Simulation summary

[r²SCAN+rVV10] amorphous SiAlHfOxNy (Si:Al:Hf = 40:31:29, O:N = 87:13) (remark: a learned potential made the glass): ε∞ = 3.20, static relative permittivity = 9.46
[r²SCAN+rVV10] amorphous In0.84Si0.16O1.58 (remark: a learned potential made the glass): ε∞ = 4.10, static relative permittivity = 15.5
[r²SCAN+rVV10] amorphous Bi0.58Hf0.24Ta0.18O1.8 (remark: a learned potential made the glass): ε∞ = 4.92, static relative permittivity = 29.5
[r²SCAN+rVV10] amorphous Ta44Si31Hf25 oxide (remark: a learned potential made the glass): ε∞ = 3.54, static relative permittivity = 14.4
[r²SCAN+rVV10] amorphous In20Si29Te51 (remark: a learned potential made the glass): ε∞ = 12.2, static relative permittivity = 19.2
[r²SCAN+rVV10] amorphous Nb0.35La0.34Zr0.31O2 (remark: a learned potential made the glass): ε∞ = 4.48, static relative permittivity = 26.1
[r²SCAN+rVV10] amorphous Hf0.77Al0.12Ti0.11O1.94 (remark: a learned potential made the glass): ε∞ = 4.35, static relative permittivity = 19.0
[r²SCAN+rVV10] amorphous (TeO2)0.65(Li2O)0.15(ZnO)0.2 (remark: a learned potential made the glass): ε∞ = 3.96, static relative permittivity = 17.3